crystal, system, theory, remark, BE(Si 2p) − mean BE(Si 2p inside defect-free Si) [eV], initial-state contribution to the Si 2p core-level shift relative to the mean line position inside the defect-free Si [eV], "ΔBE(Si 2p), final-state term, w.r.t. mean line inside defect-free Si [eV]"
Si(110) with an overlayer of SiO₂, Si atom (bonded to 3 Si at 2.37 to 2.53 Å; 2.0 Å from the defect's centre; 3.0 Å into the Si from the interface) at a Si vacancy (charge 0; 4.8 Å into the Si from the interface) in a stack, PBEsol ΔSCF on HSE06 geometries, atoms' shifts narrowly missed their lab check; one small model of the interface; the frozen core made Si's shifts 12% too large in test molecules, 0.17, 0.54, -0.37